Formula & Symmetry & Case & Method & Remark & Theoretical bandgap [eV] & observed \\
\hline
beta-YPS & C2/m, no. 12 & - & DFT-HSE06 & - & 6.6 & - \\
F4 Ga1 Hg1 & P2$_{1}$/c, no. 14 & - & DFT-HSE06 & - & 4.2 & - \\
thortveitite-type indium digermanate & C2/m, no. 12 & - & DD-r2SCANH with spin-orbit coupling & - & 5.2 & band gap 4.43 eV \\
Ag2 Cs1 Sb2 & I4/mmm, no. 139 & - & DFT-r2SCAN & - & 0.0 & - \\
Cu1 Lu1 O2 & R$\bar{3}$m, no. 166 & - & DFT-HSE06 & - & 3.9 & - \\
Cu1 Ge1 La1 Se1 Te2 & Cmcm, no. 63 & - & DFT-HSE06 & - & 0.9 & - \\
LiTl2GaF6 & Fm-3m & - & DFT-HSE06 & - & 5.4 & - \\
3R-molybdenum(IV) telluride & R3m, no. 160 & - & vdW-DF3-opt2 & - & 0.7 & MoTe2 (2H): band gap 1.0 eV (indirect) \\
In2 K2 O6 Pb1 & C2/m, no. 12 & - & DD-r2SCANH with spin-orbit coupling & - & 4.3 & - \\
In2 Re1 Zr3 & P4/mmm, no. 123 & - & DFT-PBEsol & - & 0.0 & - \\
As2 Ca1 Cd2 & P$\bar{3}$m1, no. 164 & - & DD-RSH-CAM with spin-orbit coupling & - & 1.0 & - \\
Br6 Rb2 Zr1 & Fm$\bar{3}$m, no. 225 & - & DFT-HSE06 & - & 3.8 & - \\
La2 Mg1 Si2 Te2 & R3m, no. 160 & - & DFT-r2SCAN & - & 0.0 & - \\
As1 Br3 I3 Sb1 & R3, no. 146 & - & DFT-HSE06 & - & 3.0 & - \\
indium oxide iodide & Pmmn, no. 59 & - & HSE06 with spin-orbit coupling & - & 1.8 & - \\
Bi1 H2 S6 Ta3 & C2/m, no. 12 & no spin & optB86b-vdW & - & 0.0 & - \\
Ac1 O4 Ta1 & C2/c, no. 15 & - & DFT-HSE06 & - & 6.2 & - \\
sofiite (Zn$_{2}$(SeO$_{3}$)Cl$_{2}$) & - & - & DFT-HSE06 & - & 5.7 & - \\
As1 Au1 Sr1 & P6$_{3}$/mmc, no. 194 & - & DFT-r2SCAN & - & 0.0 & - \\
Br2 Cd3 F4 & R$\bar{3}$m, no. 166 & - & DFT-HSE06 & - & 3.3 & - \\
Ba2PtH4 & P-6m2 & - & DFT-HSE06 & - & 0.7 & - \\
La2 O6 Sn1 Zn1 & P2$_{1}$/c, no. 14 & - & DFT-HSE06 & - & 4.7 & - \\
Li1 Nd1 Sb2 & P4/nmm, no. 129 & - & r2SCAN+rVV10 & 4f levels left out & 0.0 & - \\
I2 Se1 Te1 Th1 & C2/m, no. 12 & - & vdW-DF3-opt2 & - & 1.2 & - \\